At the PBEsol level, CNVW<sub>3</sub> (No. 44) (+3% biaxial strain in (010), no Poisson relaxation) shows a density of states within about 0.2 eV of the Fermi level of 0.453 states/eV per atom, an energy relative to the unstrained cell of 48.81 meV/atom and a mean in-plane stress, positive in tension of 20.64 GPa.

At the r²SCAN level, In<sub>2</sub>NTi<sub>6</sub> (No. 164) (fixed Ti<sub>6</sub>Al<sub>2</sub>N cell) shows a density of states within about 0.2 eV of the Fermi level of 1.001 states/eV per atom.

According to rev-vdW-DF2, Fe<sub>2</sub>Ge<sub>2</sub>La (No. 139) has a density of states within about 0.2 eV of the Fermi level of 0.881 states/eV per atom.

At the PBEsol level, OTe<sub>3</sub>Zn<sub>4</sub> (No. 215) (remark: doubtful) shows a density of states within about 0.2 eV of the Fermi level of 0.274 states/eV per atom.

At the HSE06 level, Cu<sub>5</sub>SeZn (No. 123) shows a density of states within about 0.2 eV of the Fermi level of 0.244 states/eV per atom.

At the HSE12+SOC level, CuHfSc (No. 123) (remark: doubtful: the average over energy may be far from the value at the Fermi level itself, and can even change the other way) shows a density of states within about 0.2 eV of the Fermi level of 0.835 states/eV per atom.

At the PBEsol level, GeRu<sub>2</sub> (No. 225) shows a density of states within about 0.2 eV of the Fermi level of 1.354 states/eV per atom and a mean Fermi velocity of 4.396 10⁵ m/s.

According to r²SCAN, α′-CoFe (-3% (111) biaxial strain) has a density of states within about 0.2 eV of the Fermi level of 0.391 states/eV per atom, a mean Fermi velocity of 5.936 10⁵ m/s, a spin polarisation near the Fermi level of -34.56 %, a largest spin moment on one atom of 3.046 μB, an energy relative to the unstrained cell of 31.21 meV/atom and a mean in-plane stress, positive in tension of -15.12 GPa. When unstrained CoFe (Pm-3m) is measured, the ordered moment is 2.8 μB (for Fe, ordered alloy, approximate, neutron diffraction and magnetization).